Calculated properties

HfF4 on non-crystalline SiO2 with 2.1 O–SiMe3 and 2.1 OH per nm² (coverage 0.69 per nm², intact) was studied in ωB97M-V//r²SCAN+rVV10 (remark: not checked against measurements; distant slab atoms move, so it may depend on the cell's size; one small patch, and a learned potential made the glass; the surface is metastable, as it has a lower form), where its energy of adsorption, negative when adsorption is favorable equals -1.47 eV.
the aqueous cleavage of the Si-Si bond of Si(OH)2F-SiH3 (a cluster model of silicon) by water (3 further explicit waters, in pure water, associative path) was studied in r²SCAN-D4/SMD//B3LYP-D4 (remark: this method missed its lab check), where its ΔG(separated reactants → reactant complex) at 25 °C equals 2.1 kJ/mol, its Gibbs free energy of the first transition state (Si-O bond formation and H transfer) relative to the separated reactants at 25 °C equals 42.6 kJ/mol, its free energy of the adduct intermediate relative to the isolated reactants at 25 °C equals 38.3 kJ/mol, its TS2 free energy relative to the sum of the isolated reactants (Si-Si breaking, transfer of 3 H, T = 25 °C) equals 76.4 kJ/mol and its relative Gibbs energy of the post-reaction complex (25 °C, separated reactants as zero) equals -104.5 kJ/mol.